At the DFT (r2SCAN) level, the 12 In atoms in non-crystalline In–Ga–Zn oxide with [In]:[Ga]:[Zn] = 1:1:4 (pristine, quenched model 5) (remark: not checked against measurements; a learned potential made the glass) shows a mean In 1s core-level binding-energy shift in the initial-state approximation for the 8 sites bonded to 5 O, with respect to the mean of all In sites of 0.01 eV and a mean In 1s core-level binding-energy shift in the initial-state approximation for the 3 sites bonded to 6 O, with respect to the mean of all In sites of -0.20 eV.